surface-fluorinated α-Al2O3(0001), 15.3 F nm⁻², reaction Al(hfac)2* + F* + Hhfac(g) → Al(hfac)3* + HF(g) at a top Al atom (originally bonded to 3 O and 3 F), 1.37 nm² supercell | ωB97M-V//r2SCAN+rVV10 (remark: not checked against measurements) | reaction energy for uptake of the ligand 0.16 eV
Cl-covered monoclinic HfO2(-111), 9.2 Cl atoms/nm², reaction Hf* + CH3CN(g) → Hf(CH3CN)* at a top Hf atom (originally bonded to 4 O and 3 Cl), 1.31 nm² supercell | rev-vdW-DF2//r2SCAN+rVV10 (remark: not checked against measurements; includes the strain of a crowded layer; may include a rearrangement of the surface) | reaction energy for uptake of the ligand -1.61 eV